Q: What does PBEsol give for a (11-1)-oriented TaZr3LiN6 surface (#5)?
A: The surface energy is 1.10 J/m2.

Task: estimate the r2SCAN result for a (011)-oriented SnHfTe3 surface (#70).
Answer: surface energy 0.21 J/m2

Q: What does r2SCAN give for a (100)-oriented Ga8Ge2O15 surface (#12)?
A: The surface energy is 0.50 J/m2.

Task: estimate the r2SCAN+rVV10 result for a (10-11)-oriented Bi2BaO6 surface (#162).
Answer: surface energy 0.83 J/m2

Task: estimate the r2SCAN result for a (11-20)-oriented ScMgNaTeSe2 surface (#160).
Answer: surface energy 0.59 J/m2

Task: estimate the r2SCAN result for a (11-20)-oriented surface of cinnabar (HgS).
Answer: surface energy 0.19 J/m2

Task: estimate the r2SCAN result for a (110)-oriented Pb3Sc surface (#221).
Answer: surface energy 0.35 J/m2

Task: estimate the r2SCAN result for the (0001) surface of Na3TaNb2O6 (P-6m2) (remark: may be polar).
Answer: surface energy 1.02 J/m2